Computed values

Al2Ga4P3As3 (space group Cm) was studied in PBE, where its volume equals 22.2 Å³/atom.
Within optB88-vdW, InGaO3 (space group R3c) is found to have a hole mass (harmonic mean over directions) of 1.585 m_e.
Within PBEsol, Li2NbSe2 (space group P-4m2) (+1.6% biaxial strain in the (001) plane) is found to have a density of states within about 0.2 eV of the Fermi level of 0.754 states/eV per atom, an energy relative to the unstrained cell of 1.622 meV/atom and a mean in-plane stress, positive in tension of 0.906 GPa.
Within PBE, Sn2Cu3Ni3 (space group Amm2) (+2.4% equibiaxial strain in (100)) is found to have a volume of 14.1 Å³/atom.